Within HSE, the Ge self-interstitial in diamond-cubic germanium (in its lowest form at each charge) is found to have a transition level above valence band (+2/0) of 0.30 eV, a pressure coefficient of the transition level's height above the valence band (+2/0) of -3 meV/GPa and a pressure coefficient of the transition level's depth below the conduction band (+2/0) of 54 meV/GPa. Within HSE06 ΔSCF on r²SCAN geometries, a Ga atom (neighbours O at 1.84, 1.89, 1.97 and 2.15 Å; H at 1.65 Å; nearest metal In at 3.03 Å; 1.65 Å from the defect) at an O vacancy holding one H (charge -1; as H on metal; the missing O was bonded to 1 In, 1 Ga and 1 Zn; nearest metals Ga at 1.7 Å, Zn at 1.9 Å, Zn at 2.9 Å, In at 3.2 Å and In at 3.6 Å) in low-density a-InGaZnO4 (ρ = 5.24 g/cm³) (remark: not checked against measurements; a learned potential made the glass; it may ionize in a larger cell; metals trap two of the electrons, and in HSE06 such forms are almost never as stable as charge +1; without the cell's charged background, about 0.2 eV higher per unit of positive charge) is found to have a core-level Ga 2p binding-energy shift (relative to its element's mean in the defect-free film) of -0.17 eV.